DFT results

- sphalerite zinc telluride: GGA-PBE unit cell dimension a 6.167 Å, D_calc 5.465 g/cm^3, average nearest-neighbour interatomic distance 2.670 Å [observed: a = 6.103 Å (cubic), density 5.65 g/cm³ (zincblende, 300 K)]
- TiTa2NbC4 [P2/m], +1.5% biaxial strain in the (001) plane: r²SCAN unit cell dimension a 5.516 Å, unit-cell parameter b 3.189 Å, c 5.404 Å, D_calc 10.23 g/cm^3, average nearest-neighbour interatomic distance 2.230 Å, shortest Ta–X distance (X in the first shell) 2.225 Å
- WSnSe4 [P-6m2], +2.4% biaxial strain in the (0001) plane: rev-vdW-DF2 unit cell dimension a 3.592 Å, c 12.66 Å, D_calc 7.257 g/cm^3, average nearest-neighbour interatomic distance 2.672 Å, shortest Se–X distance (X in the first shell) 2.614 Å, largest Se–ligand distance in the first coordination shell 2.730 Å
- Al5B2P7 [Imm2], +1.5% biaxial strain in the (001) plane: GGA-PBEsol unit cell dimension a 3.686 Å, unit-cell parameter b 26.11 Å, c 5.210 Å, D_calc 2.473 g/cm^3, average nearest-neighbour interatomic distance 2.189 Å, shortest B–X distance (X in the first shell) 2.001 Å